An O atom (bonded to 1 In and 2 Ga at 1.83 to 2.19 Å) in amorphous InGaZnO4 of low density (4.75 g/cm³) (defect-free, quenched sample 8) was studied in HSE06 on r2SCAN geometries (remark: such values missed their lab check; a learned potential made the glass), where its electric quadrupole coupling constant C_Q of the O-17 nucleus equals 5.48 MHz.